DFT results

When Mg2Al3Si5 (Pm) is calculated with r2SCAN, the incompressibility is 68 GPa.
When γ-NiB4O7 is calculated with r²SCAN+U, the incompressibility is 225 GPa.
When Ca2Pt3O8 (R-3m) is calculated with r2SCAN, the incompressibility is 133 GPa.
We ran r2SCAN on Nb6Si5 (Ibam) and found that its incompressibility is 197 GPa.
We ran r2SCAN on LuYCo4 (P-3m1) (ISPIN = 1) and found that its incompressibility is 152 GPa.
Experiment gives BaCuO2 (Im-3m) a bulk modulus of 114 GPa. When BaCuO2 (Cmcm) is calculated with r²SCAN+U, the incompressibility is 89 GPa.
We ran r2SCAN on LiCaPbInSe4 (Imma) and found that its incompressibility is 52 GPa.
We ran r²SCAN+rVV10 on MnAlSi (P4/nmm) and found that its incompressibility is 189 GPa.
When LuCuO3 (Ama2) is calculated with r²SCAN+U, the incompressibility is 151 GPa.
We ran r2SCAN on Ta6GeSb (Pm-3) and found that its incompressibility is 201 GPa.
We ran r²SCAN+rVV10 on Ge4Te3Se (R3m) and found that its incompressibility is 38 GPa.
We ran PBEsol on MnBeB3 (P2/m) and found that its incompressibility is 241 GPa.
We ran r2SCAN on ZnTiO3 (Ima2) and found that its incompressibility is 157 GPa.
When Li4Zr3S8 (R-3m) is calculated with r2SCAN, the incompressibility is 48 GPa.
We ran r2SCAN on La3InPo6 (Cmc21) and found that its incompressibility is 33 GPa.
When Ti3MnFe8Ga4 (P4mm) is calculated with r2SCAN, the incompressibility is 118 GPa.